Calculated properties

We ran PBE+D3 on a sheet of γ-InSe (space group R3m) (1 layer) and found that its VBM depth below vacuum is 6.00 eV.
When a 2D sheet of 1T-HfSe₂ (space group P3̄m1, #164) (4L) is calculated with revPBE, the VBM depth below vacuum is 5.49 eV.
When a (110) film of CdTe (about 12 Å thick) is calculated with HSE06@PBE, the VBM depth below vacuum is 5.70 eV.
We ran PBE on the hexagonal-diamond Ge (0001) surface (space group P6₃/mmc, #194) (6.7 Å thick hydrogen-passivated film) and found that its VBM depth below vacuum is 4.56 eV.
We ran PBEsol+D3 on the zinc-blende AlSb (110) surface (film thickness 10.9 Å) and found that its VBM depth below vacuum is 4.85 eV. In experiments on it, the ionisation energy is 5.15 eV (single crystal, (110) face, photoelectric threshold).
When a (110)-oriented surface of orthorhombic tridymite (O₂Si) (space group C222₁, #20) (film thickness 13.2 Å) is calculated with PBE+D3, the VBM depth below vacuum is 6.46 eV. Experiment gives O2Si (amorphous) an ionisation energy of 9.4 eV.
We ran PBE+D3(BJ) on a 2D sheet of rhombohedral Bi₂MnSe₂Te₂ (space group R3m, #160) (2L) (remark: doubtful) and found that its VBM depth below vacuum is 5.20 eV.
When a 2D sheet of ordered InSbTe₁.₅Se₁.₅ is calculated with LAK (remark: doubtful), the VBM depth below vacuum is 5.23 eV.